With rev-vdW-DF2, we obtain for an ordered monolayer of the carboxylic acid C11H5F17O2 (R-COOH → RCOO* + ½ H2, R = 1H,1H,2H,2H-perfluorodecyl) on pristine (0001) facet of Co (areal density 3.17 nm⁻², 1-molecule supercell) (remark: this kind of calculation missed its lab check; such tilts were far too large) a chain tilt with respect to the substrate normal of 40 deg. Calculations on a Hf atom (bonded to 6 O at 2.02 to 2.81 Å; 3.1 Å from the defect's centre; 1.1 Å into the monoclinic HfO2 from the interface) at an O vacancy (charge -2; 3.4 Å into the monoclinic HfO2 from the interface) in a stack of m-HfO2(001) on a-SiO2 with HSE06 ΔSCF (remark: atoms' shifts narrowly missed their lab check; one small model of the interface; the frozen core made Hf's shifts 21% too large in test molecules) yield a Hf 4f XPS chemical shift from the mean line inside the monoclinic HfO2 layer of the defect-free stack of -1.52 eV. Calculations on a Ga vacancy with added H near the interface of Al2O3 on As-terminated In0.5Ga0.5As(001) (5.4 Å into the In0.5Ga0.5As from interface 1, the upper As-terminated (001) face of In0.5Ga0.5As against Al2O3) with DFT-HSE06 (remark: one site in one model; the defect moves or rebonds away from this site; includes a wider rearrangement of the stack; not checked against measurements) yield an Eb(H) at constant q = +2 (vs. free H atom, Eb > 0 means bound) of 2.42 eV, an Eb(H) at constant q = +1 (vs. free H atom, Eb > 0 means bound) of 1.91 eV, an Eb(H) at constant q = 0 (vs. free H atom, Eb > 0 means bound) of 2.63 eV, an E_bind(H) (relative to the isolated atom, εF at the VBM of In0.5Ga0.5As, positive if exothermic) of 2.10 eV and a H removal energy referenced to the free atom at EF = (Ec + Ev)/2 of In0.5Ga0.5As (positive if bound) of 2.05 eV. With r²SCAN+rVV10//rev-vdW-DF2, we obtain for the reaction Pt(CH3)2(CO)2* → Pt(CH2)(CH3)(CO)2* + H* on Si-terminated PtSi(011) (axes b < a < c) precovered with 5.7 I per nm² (cell cross-section 1.58 nm^2) (remark: the same calculation in rev-vdW-DF2 missed its lab check on clean surfaces' barriers; the surface itself rearranges) an ETS − EIS, with the adsorbed reactant as initial state of 2.55 eV and a transition-state energy relative to the gas-phase reactant of 2.02 eV. With DFT (LDA), we obtain for polar orthorhombic ZrO2 (space group Pca2_1) with 12.5% of the cations replaced by Y and 6.25% by W (mechanically free, single SQS configuration Zr26Y4W2O64, uniform polarization flip, spacer layers turn polar and polar layers turn into spacers) (remark: not checked against measurements) a ferroelectric switching barrier of 21.3 meV per formula unit, a ΔE(reversed − initial), same dopant site occupancy of 3.2 meV per formula unit and a spontaneous polarisation along c, taken as half the switched charge of 53.1 μC/cm². Calculations on a Ga atom (bonded to 5 O; 3.21 Å from the defect) at an O vacancy holding two H (charge 0; as two H on metals; the missing O was bonded to 1 In and 2 Ga; nearest metals Ga at 1.8 Å, In at 2.2 Å, Ga at 2.4 Å, Ga at 3.4 Å and Ga at 3.8 Å) in a-In–Ga–Zn–O with cation ratio In:Ga:Zn = 2:3:1 with HSE06 on r²SCAN geometries (remark: such values missed their lab check; a learned potential made the glass) yield a C_Q (e²qQ/h) of ⁷¹Ga of 18.7 MHz. With DFT-r2SCAN, we obtain for Cl diffusion along the Σ5 (001) twist GB in fcc Ir (remark: this method missed its lab check; may depend on the cell's width) a minimum activation energy over directions, referenced to bulk diffusion of -0.70 eV and a Qgb,min − Q_bulk + E_seg of -2.86 eV. With r²SCAN+rVV10, we obtain for KTaO3 with the perovskite structure ((110) film at +2% biaxial strain, space group Cmm2, pseudocubic axes a ≤ b) (remark: this method missed its lab check; the cell is polar, so this may be a frozen ferroelectric's response; r2SCAN+rVV10 missed a lab check of how strain shifts anatase's soft mode; the soft mode is very sensitive to the pseudopotentials) a frequency of the soft mode polarized along a of 82 1/cm, a soft-mode frequency along the b axis of 82 1/cm, a c-axis soft-mode frequency of 216 1/cm, a relative weight of the soft mode in the phonon part of the permittivity (E ∥ a) of 0.60, a b-axis soft-mode contribution normalized to the b-axis ionic dielectric constant of 0.60 and a fraction of the c-axis ionic permittivity due to the soft mode of 0.89. With PBE0-D3(BJ)//ωB97X-D3(BJ), we obtain for the gas-phase ion-pair formation e⁻ + Fe(C2Me2)(CO)4 → Fe(C2Me2)(CO)3⁻ + CO⁺ + e⁻ (C2Me2: 2-butyne) (remark: not checked against measurements; the double hybrid and the other functionals disagree) a thermochemical reaction threshold ΔE(0 K) of 13.17 eV. With r²SCAN+rVV10, we obtain for the band of the O-H stretch of hydrogen-bonded OH bonded to Ga and In (the higher in wavenumber of 2 such; one mode per cell) at the reacting site after the step O-H* + WF6 → O-WF5* + HF on amorphous InGaZnO4 with 6.9 OH/nm² (supercell cross-section 1.2 nm²) (remark: not checked against measurements; one small patch, and a learned potential made the glass; the product may have lower forms) an out-of-plane IR intensity per cell of 10 km/mol. With DD-PBE0 on HSE06 geometries, we obtain for a sulfur substitutional on oxygen (SO) in wurtzite ZnO (charge +1, spin 1/2, about C1 symmetry, nucleus: O with 4 Zn at 1.96 to 1.98 Å, 3.24 Å from the atom with the most spin) (remark: this charge is never the stable one; not fully relaxed; probably depends on the cell's size; sensitive to the k-mesh; rough, as it's sensitive to the k-mesh) a Fermi contact hyperfine coupling a_iso of ¹⁷O of -2.15 MHz and a ¹⁷O anisotropic HFCC A_aniso (A∥ = A_iso + 2A_aniso) of -5.52 MHz. With rev-vdW-DF2, we obtain for IrH(PF3)4* on Si-terminated IrSi(011) (b < a < c) at a preadsorbed Cl coverage of 5.1 nm⁻² (cell cross-section 1.57 nm^2) (remark: a rough estimate, and no saddle; the path's top lies elsewhere) an energy barrier for the molecule to penetrate the adlayer, relative to the gas phase of 0.70 eV. Calculations on a zirconium substitutional on aluminum (ZrAl) in wurtzite AlN (P63mc) (charge 0, spin 1/2, about Cs symmetry, nucleus: Zr with 5 N at 2.06 to 2.74 Å, part of the defect and with the most spin) with DFT-HSE06 (remark: hardly checked against measurements for such a metal; the orbital term is left out, and may be large; the isotropic part lacks core polarization) yield a b(⁹¹Zr) (axial hf coupling, A∥ = a + 2b) of 18.7 MHz. With HSE06 at r²SCAN's lattice, we obtain for a vacancy of O next to interstitial H in ZrSiO4 (I41/amd) (charge -2, C1 symmetry, local vibrational mode: the only one, mainly a stretch of Zr-H) a harmonic mode frequency ω (96-site supercell, Brillouin zone sampled at one point) of 1705 1/cm. Calculations on a free-standing (001) slab of polar orthorhombic (Pca21) Hf0.5Zr0.5O2 with 6 cation layers (after uptake of 2 H2O on each of the two surfaces of a 26 Å² cell, polar axis [001], Hf and Zr occupying alternate planes, face polarity assigned from the original cut) with HSE06 on r²SCAN+rVV10 geometries (remark: not checked against measurements; the film left that phase as it relaxed, and what it became depends on the search; sensitive to the arrangement of H) yield an E_vac(P+ face) − E_vac(P− face) of -0.44 eV. Calculations on a Zn atom (bonded to 4 O at 1.98 to 2.11 Å) in a-In–Ga–Zn–O with cation ratio In:Ga:Zn = 2:1:2 (quenched sample no. 6, free of defects) with DFT-r2SCAN (remark: such values missed their lab check; a learned potential made the glass) yield a QCC C_Q for Zn-67 of 26.1 MHz and a ηQ of 0.11. Calculations on SnSSe(S-Sn-Se)/ZrS2, halfway between AbC AbC and AbC BcA, SnSSe on top and its atoms listed from the bottom (stacking notation starts at the bottom, capitals mark anions, common in-plane lattice imposed on the layers) with HSE06-D3(BJ) on r²SCAN+rVV10 geometries (remark: not checked against measurements; sensitive to the layer spacing, which this method didn't relax) yield a ΔE relative to AbC AbC stacking of 33.26 meV per unit cell. Calculations on a Ge dangling bond with two Ge and one Si back-bond near the SiO2/Si0.25Ge0.75(001) interface, the Si0.25Ge0.75 relaxed (0.5 Å into the Si0.25Ge0.75 from interface 2, total charge 0, reaction: Ge• + HCl → Ge-Cl + H) with LC-ωPBE (remark: one path at one site in one model; a route with other bond changes is lower; not checked against measurements) yield an activation energy of the forward reaction of 1.40 eV and a barrier height for the reverse reaction of 0.29 eV. With DFT-r2SCAN, we obtain for an O atom (bonded to 1 In, 1 Ga and 1 Zn; to 1 In, 2 Ga and 1 Zn without the defect; 3.88 Å from the defect) at interstitial H (charge -1; as H on metal; nearest metals In at 1.9 Å, In at 2.1 Å, Ga at 2.8 Å, In at 3.0 Å and Ga at 3.0 Å) in a-In–Ga–Zn–O with cation ratio In:Ga:Zn = 1:4:1 (remark: such values missed their lab check; a learned potential made the glass; usually not the lowest form at this charge; the sign means little, as η is near 1) a ¹⁷O quadrupolar coupling constant C_Q of -4.68 MHz and a ηQ of 0.92. Calculations on gaseous MnS (name: manganese monosulfide) with binary-encounter-Bethe (BEB) theory on G0W0 levels//ωB97X-D3(BJ) (remark: not checked against measurements) yield a total electron ionization cross section at 70 eV of 9.26 Å², a total electron ionization cross section at 100 eV of 8.74 Å², a total electron ionization cross section at 200 eV of 6.83 Å², a total electron ionization cross section at 500 eV of 4.06 Å² and a total electron ionization cross section at 1000 eV of 2.49 Å². With r²SCAN ΔSCF on r²SCAN+rVV10 geometries, we obtain for a Cl atom (in Cl3Si; bonded to Si; one of 3 alike) of the adsorbed product of the step SiCl3* → SiCl2* + Cl* (earlier: Si2Cl6 dissociates at its bond to SiCl3; SiCl3 = trichlorosilyl) on clean Si(100)-p(2×2) surface with asymmetric dimers (θ = 0.85 nm⁻²) (remark: not checked against measurements; the product may have lower forms) a chemical shift ΔEb of the chlorine 2p3/2 binding energy relative to chlorine bonded to silicon in Si2Cl6 vapour of -1.76 eV, an initial-state contribution to the Cl 2p3/2 core-level shift relative to Cl bonded to Si in gas-phase Si2Cl6 of -0.06 eV and a Cl 2p3/2 core-level shift minus its initial-state part, relative to Cl bonded to Si in gas-phase Si2Cl6 of -1.70 eV. With DFT-r2SCAN, we obtain for the sodium-vacancy pair (NaMg–VO) in B1 MgO (defect charge of -1) (remark: such values missed their lab check) an initial-state chemical shift of the O 1s binding energy with respect to the defect-free host, averaged over 4 atoms located 2.5 Å from the center of the defect of -0.84 eV and a ΔEB(O 1s) w.r.t. perfect bulk (initial-state approx., 1 atom, 3.3 Å from defect center) of -0.84 eV. With PW6B95-D3(BJ)//ωB97X-D3(BJ), we obtain for the reactant complex of the gas-phase oxidative addition Ir(C2H4)Cp + N2H4 → Ir(C2H4)(NH2)2Cp (S = 0) (remark: not checked against measurements) a H(298 K) − ΣH(free reactants, 298 K) of -128.4 kJ/mol. With DFT-r2SCAN, we obtain for N on O's site next to Ti on In's site in bixbyite In2O3 (Ia-3) (charge +3, C1 symmetry, further mode above the host's phonon bands: the 2nd highest of 2, largest on an O with 4 In as neighbours) a harmonic vibrational frequency of 647 1/cm. Calculations on a bismuth substitutional on scandium (BiSc) in ScAl (Pm-3m) with optB86b-vdW on r²SCAN geometries (remark: not checked against measurements; may not be converged with the cell's size) yield a heat of solution of bismuth (references: bulk Bi and bulk Sc) of 2.23 eV. With r²SCAN+rVV10, we obtain for the reaction O-H* + Ru(EtCp)(dmpd) → O-Ru(EtCp)* + Hdmpd (first ligand exchange; dmpd = 2,4-dimethylpentadienyl) on monoclinic HfO2(-111) ALD starting surface with 2.3 terminal hydroxyls and 2.3 bridging hydroxyls (OH) per nm² (periodic surface cell, 1.31 nm²) (remark: this method missed its lab check on barriers; the path ends above the lowest product, and the step's own rise may be far lower; the saddle may be that of another motion) an effective energy barrier including the desorption step (largest climb from any state to any later state) of 2.34 eV. With r²SCAN+rVV10//rev-vdW-DF2, we obtain for HCHO surface species on a NiAl(100) slab with aluminum termination (remark: the same calculation in rev-vdW-DF2 missed its lab check on binding energies) a harmonic-oscillator adsorption free energy at 10 Pa, 200 °C of -1.64 eV, a harmonic-oscillator adsorption free energy at 10 Pa, 300 °C of -1.38 eV and a harmonic-oscillator adsorption free energy at 10 Pa, 400 °C of -1.12 eV. With a mean-field microkinetic model on optB88-vdW//rev-vdW-DF2 (worse than guessing on published processes), we obtain for the thermal MoSi2 ALD cycle MoBr4/purge/SiH3CH3/purge on Si-terminated hex-MoSi2(10-11) (doses: 10 Pa for 2 s then 100 Pa for 10 s, with 5 s purges) (remark: this model missed its lab check; growth from the precursor alone may be false; some by-products' volatility is assumed; saturation is unsure, as dense layers rebuild the surface; no growth of MoSi2, with solid MoBr2 favoured; that may be false, as this functional puts deposition too far uphill) a net Mo gain per ALD cycle at a substrate temperature of 100 °C of 0.00 atoms/nm² and a net Si gain per ALD cycle at a substrate temperature of 100 °C of 0.00 atoms/nm². Calculations on H interstitial in amorphous In-Ga-Zn-O (In:Ga:Zn = 3:1:1) (structure 3, 168 atoms per cell) with HISS + transition-state theory with r²SCAN prefactors (remark: a learned potential made the glass; the activation energy is too high, to judge by measurements; corrected for the glass's own relaxation) yield a log10 of the defect diffusion coefficient in cm²/s for charge state +1 at 100 °C of -19.3, a log10 of the defect diffusion coefficient in cm²/s for charge state +1 at 200 °C of -15.2 and a log10 of the defect diffusion coefficient in cm²/s for charge state +1 at 300 °C of -12.6. With DFT-r2SCAN, we obtain for an iron substitutional on palladium (FePd) in Pd2Si (P-62m) (lowest-energy inequivalent site) a QTAIM atomic charge q(Fe) of 0.64 e, a Fe magnetic moment of 2.95 μB, a relaxation volume ΔV_rel of -0.6 Å3, a minimum Fe-Si distance of 2.67 angstrom and a minimum Fe-Pd distance of 2.72 angstrom. With PBEsol ΔSCF on r²SCAN geometries, we obtain for the indium-magnesium pair (InGa–MgGa) in wurtzite GaN (P63mc) (charge -1, atom: N with 2 Ga at 1.89 Å, 1 Mg at 2.02 Å and 1 In at 2.08 Å, 2.0 Å from the defect) (remark: such values missed their lab check) a N 1s XPS chemical shift relative to the defect-free host of -1.17 eV. Calculations on CH3OH adsorbed on Ru(10-15) precovered with 1.2 chd per nm² (1.69 nm² cell, chd: 1,3-cyclohexadiene) with RPBE//rev-vdW-DF2 (remark: the same calculation in rev-vdW-DF2 missed its lab check on clean surfaces) yield a ΔE_ads (negative for stable adsorption) of -0.14 eV.